Computed values

* bare Ru(0001) versus methylated amorphous SiO2 (a model of SiOCH), with 2.8 Si-CH3 and 1.4 OH per nm², initial uptake of tricarbonyl(trimethylenemethane)ruthenium after the inhibitor N,N-dimethylaniline (100 Pa; a layer with a one-molecule gap in each cell wherever it stays), precursor at 10 Pa: transition-state theory on optB88-vdW//r²SCAN+rVV10 (no better than guessing on published processes) (remark: r2SCAN+rVV10 missed its lab check on sticking probabilities; first steps on ideal surfaces, not a film's selectivity; one patch of a glass that a learned potential made; the slab may have a lower form; this approach missed its lab check on selectivity; uptake on Ru(0001) may be too high; uptake on SiOCH may be too low) log10[uptake rate on Ru(0001) / uptake rate on SiOCH] at 150 °C 8.2